hcp Sc in P63/mmc
functional: PBEsol
compression modulus: 57 GPa
measured: bulk modulus 56.7 GPa (α, hcp, 300 K)

trigonal C1 Hf2 P1 in P-3m1, #164
functional: PBEsol
density of states within about 0.2 eV of the Fermi energy: 0.522 states/eV per atom
⟨vF⟩: 3.405 10⁵ m/s
VRH shear modulus G: 80.77 GPa
Hill-averaged Young's modulus: 211.6 GPa
elastic constant C11: 323.9 GPa
elastic constant C12: 112.6 GPa

B2 LaTl
functional: PBEsol
density of states within about 0.2 eV of the Fermi energy: 0.913 states/eV per atom
⟨vF⟩: 2.777 10⁵ m/s
VRH shear modulus G: 16.13 GPa
Hill-averaged Young's modulus: 44.05 GPa
elastic constant C11: 62.43 GPa
elastic constant C12: 50.41 GPa

trigonal Hf1 N1 W1 in P3m1, #156
functional: PBEsol
crystallographic density Dx: 15.55 g/cm³
⟨dNN⟩: 2.150 Å
unit cell dimension a: 3.111 Å
cell parameter along the c axis: 4.794 Å
mean bond length between the N site and its 6 nearest neighbours: 2.162 Å

Pb2MgS3 in P-3m1
functional: PBEsol
remark: doubtful
static dielectric constant ε0: 56.2

IrCuAl2 in P4/mmm
functional: PBEsol
crystallographic density Dx: 9.794 g/cm³
⟨dNN⟩: 2.567 Å
unit cell dimension a: 2.963 Å
cell parameter along the c axis: 5.981 Å
mean bond length between the Ir site and its 14 nearest neighbours: 2.753 Å

WRuN in P4/nmm
functional: PET-OMAD-S (machine-learned potential)
average volume per atom: 11.4 A^3/atom

rhombohedral bismuth, at p = 4 GPa
functional: PBEsol
computed band gap: 0.00 eV
measured: Bi (R-3m) at ambient pressure: smallest direct gap 0.01 eV (0 K, L-point gap of a semimetal, indirect band overlap)